formula; system; theory; remark; shortest bond length W-W [Å]; longest bond length W-W [Å]; bond length W-I (to the adsorbate) [Å]
clean W(110); "surface W atom (bonded to 10 W, and to I of the adsorbate; level with the adsorbate-free surface's top heavy atom; one of 4 alike) beside reacted SiH2I2 (split into SiH2 (on W) and 2 × I (on W)), at a coverage of 0.88/nm²"; r²SCAN+rVV10; other products may be lower; 2.67; 3.15; 2.80